Computed values

crystal & space group & functional & states at the Fermi level [per eV per atom] \\
\hline
YZrCu & P4/nmm & r²SCAN & 0.53 \\